| crystal | system | functional | remark | result |
|---|---|---|---|---|
| the reaction SiH2F* → SiHF* + H* on Mo(110) | - | RPBE//rev-vdW-DF2 | not checked against measurements | reaction energy at infinite separation of the adsorbed species -0.37 eV |
| elementary step CHCHCCH2O* + O* → CCHCCH2O* + OH* on Ru(10-11) | - | RPBE//rev-vdW-DF2 | not checked against measurements | reaction energy at infinite separation of the adsorbed species 0.54 eV |
| methylated amorphous SiO2 (a model of SiOCH), with 2.8 Si-CH3 and 1.4 OH per nm² | reaction Ru(tmm)(CO)3 → Ru(tmm)(CO)2* + CO (Ru(tmm)(CO)3 = tricarbonyl(trimethylenemethane)ruthenium) at a full inhibitor layer of bis(dimethylamino)dimethylsilane (bound by SiMe2(NMe2)2 + H* → SiC4H12N* + C2H7N; 0.7 per nm²), 1.45 nm² cell | optB88-vdW//r2SCAN+rVV10 | not checked against measurements; one patch of a glass that a learned potential made; the slab may have a lower form | E(separated products) − E(separated reactants) 1.12 eV |
| clean (0001) facet of Co | reaction Ru(tmm)(CO)3 → Ru(tmm)(CO)2* + CO* (Ru(tmm)(CO)3 = tricarbonyl(trimethylenemethane)ruthenium) at a full inhibitor layer of acetylacetone (enol) (bound by Hacac → C5H7O2* + ½ H2; 2.7 per nm²), surface cell area 1.47 nm² | optB88-vdW//r2SCAN+rVV10 | not checked against measurements; the inhibitors move aside, over an unknown barrier | reaction energy from the separated reactants to the adsorbed products -0.22 eV |